Calculated properties

a collision-limit estimate on ωB97M-V//PBE0-D3(BJ) with Lindemann falloff predicts that the gas-phase reaction cyclo[C(CHCHO)CHCHCHCH] → cyclo[C(CHCO)CHCHCHCH] + H (remark: not checked against measurements) has a log10 of the upper limit to the rate constant in s⁻¹ at 300 °C in 100 Pa of N2 of -10.7.
a collision-limit estimate on r2SCAN-D4//PBE0-D3(BJ) with Lindemann falloff gives the gas-phase reaction HfCpCl3 → HfCpCl2 + Cl (remark: not checked against measurements) a log10 of the upper limit to the rate constant in s⁻¹ at 300 °C in 100 Pa of N2 of -27.9.
a collision-limit estimate on CCSD(T)//PBE0-D3(BJ) with Lindemann falloff predicts that the gas-phase reaction CH2CCHCHCHCCH → CH2CCCHCHCCH + H (remark: not checked against measurements) has a log10 of the upper limit to the rate constant in s⁻¹ at 300 °C in 100 Pa of N2 of -15.9.